Computed values

Compound  Symmetry  System  Method  net spin moment [μB/atom]
WV2S4Se2  P-6m2  on the lattice of WTa2S4Se2  rev-vdW-DF2  0.17